r2SCAN meta-GGA run on trigonal Cd2Mg2S3Te (space group #156) finished: hole mass (harmonic mean over directions) = 0.367 m_e
DFT (PBE) run on CaZn3S4 (space group Amm2) finished: volume = 23.8 Å³ per atom